First-principles data

With r2SCAN+rVV10 shifted to the HSE06 gap, we obtain for C12OBr10 in P-1 a refractive index for 589 nm light polarised at an angle of 37° to the a-axis of 1.88, an index of refraction at 37° to the b-axis for a wavelength of 589 nm of 1.98 and a RI at 589 nm (62° from the c axis) of 2.16.

Calculations on C6H8BaN6O8 in P-1 with r2SCAN+rVV10 shifted to the HSE06 gap yield a refractive index for 589 nm light polarised at an angle of 37° to the a-axis of 1.49, a RI at 589 nm (25° from the c axis) of 1.81 and an index of refraction at 49° to the b-axis for a wavelength of 589 nm of 1.88.

With r2SCAN+U shifted to the HSE06 gap, we obtain for Co3O2F4 in P21/c a RI at 589 nm (48° from the c axis) of 2.07, a refractive index for 589 nm light polarised at an angle of 23° to the a-axis of 2.42 and a n_b(589 nm) of 2.59.

Calculations on sodium monouranate in Pccn with r2SCAN shifted to the HSE06 gap + SOC yield a refractive index n along [100] at λ = 589 nm of 1.91, a n_b(589 nm) of 1.89 and a refractive index for 589 nm light polarised parallel to the c-axis of 1.90.

With r2SCAN+U+rVV10 shifted to the HSE06 gap, we obtain for Cu5MnBr12 in C2/m a refractive index for 589 nm light polarised at an angle of 6° to the a-axis of 2.28, a RI at 589 nm (close to the ab-plane normal) of 2.53 and an index of refraction at 6° to the b-axis for a wavelength of 589 nm of 3.70.

With r2SCAN+rVV10 shifted to the HSE06 gap, we obtain for Ba3SiBr2 in C2/m a refractive index n along [100] at λ = 589 nm of 2.13, a n_b(589 nm) of 2.19 and a n(589 nm, E ⊥ ab) of 2.86.

As measured, CuAlS2 (I-42d) has a refractive index of 2.4 (chalcopyrite). With r2SCAN shifted to the HSE06 gap, we obtain for chalcopyrite CuAlS2 in I-42d an ordinary refractive index at 589 nm of 2.48 and a refractive index for 589 nm light polarised parallel to the c-axis of 2.46.

With r2SCAN+rVV10 shifted to the HSE06 gap, we obtain for Sr4PbTe5 in I4/mmm an ordinary refractive index at 589 nm of 4.09 and a refractive index for 589 nm light polarised parallel to the c-axis of 2.87.